formula & case & theory & remark & harmonic normal-mode frequency [cm-1] & harmonic frequency of the deuterated isotopologue (D replacing H) [cm-1] \\
\hline
α-cristobalite SiO$_{2}$(101) surface with 4.9 single silanol groups per nm² & band of the antisymmetric Si-O stretch of O bonded to two Si (one mode per cell) at the reacting site after the step O-H* + SiMe3(NC4H8) → O-SiMe2(NC4H8)* + CH4, lateral cell size 1.6 nm² & r²SCAN+rVV10 & such values missed their lab check in r2SCAN+rVV10; the product may have lower forms & 1123 & 1119 \\